According to r²SCAN-L, Ti_Sr (q = 0) (site 1 of 2) in Sr3Ti2SnO9 (P-3m1) (cell size N_atoms = 30) has a total magnetic moment per cell of 2 μ_B and a largest single-site spin moment (m_max) of 1.474 μ_B.
According to DSH, V_Rb (q = 0) in CsRbAgSb (P21/m) (cell size N_atoms = 32) has a total magnetic moment per cell of 1 μ_B and a largest single-site spin moment (m_max) of 0.132 μ_B.
According to revPBE0, Zn_Ag (site 2 of 2) in Ag2SbAlTe4 (I-4) (1/10 substitution) (remark: doubtful) has a total magnetic moment per cell of 1 μ_B.
According to r²SCAN+rVV10, Ge_Co (q = 0) (site 2 of 2) in clinopyroxene CoGeO3 (cell size N_atoms = 40) has a total magnetic moment per cell of 21 μ_B and a largest single-site spin moment (m_max) of 2.644 μ_B.
According to PBEsol, Se substituting for I (5-fold site) in Cs3LaI6 (P42/m) (1 in 24) has a total magnetic moment per cell of 1 μ_B and a largest single-site spin moment (m_max) of 0.532 μ_B.
At the EV93 level, Al_Ta in Ta2O5 (Pmmn) (dopant: Al, 12.5%) (remark: doubtful: the moment doesn't fit the electron count, so bands are partly filled on this k-mesh) shows a total magnetic moment per cell of 1.771 μ_B and a largest single-site spin moment (m_max) of 0.849 μ_B.
At the SCAN level, Cd_In (site 1 of 2) in In2GaAlN4 (I-4) (dopant: Cd, 25%) shows a total magnetic moment per cell of 1 μ_B and a largest single-site spin moment (m_max) of 0.247 μ_B.
At the r²SCAN-L level, O_i (q = 0) in RaB2PbO6 (R-3) (cell size N_atoms = 40) shows a total magnetic moment per cell of 2 μ_B and a largest single-site spin moment (m_max) of 0.845 μ_B.
At the HSE06 level, V_Se (q = 0) (next to 3 Mn) in SrCuMnSe3 (P21/m) (cell size N_atoms = 24) shows a total magnetic moment per cell of 18 μ_B and a largest single-site spin moment (m_max) of 4.443 μ_B.
According to HSE06, Ni_Y (q = 0) in YNiO3 (R-3c) (cell size N_atoms = 40) (remark: doubtful) has a total magnetic moment per cell of 5 μ_B and a largest single-site spin moment (m_max) of 1.782 μ_B.
At the PBEsol level, P_i (q = 0) in Ga5Al2PAs6 (I-4m2) (cell size N_atoms = 28) (remark: doubtful) shows a total magnetic moment per cell of 0.363 μ_B and a largest single-site spin moment (m_max) of 0.059 μ_B.
According to r²SCAN+rVV10, V_Al (q = 0) in FeAlO4 (I41md) (cell size N_atoms = 36) (remark: not the ground state; doubtful: the moment doesn't fit the electron count, so bands are partly filled on this k-mesh) has a total magnetic moment per cell of 19.67 μ_B and a largest single-site spin moment (m_max) of 2.212 μ_B.